First-principles data

r²SCAN+rVV10 predicts that tetragonal (P42/nmc) ZrO2:Pr with Pr at a cation-site fraction of 12.5% and compensating V_O at an O-site fraction of 3.12% (σ = 0, single SQS configuration, Zr28Pr4O62) has an effective coordination number of Pr of 7.7, a mean bond length of Pr of 2.412 Å, an effective coordination number of Zr of 6.8, a mean bond length of Zr of 2.160 Å, an effective coordination number of O of 3.4 and a mean bond length of O of 2.178 Å.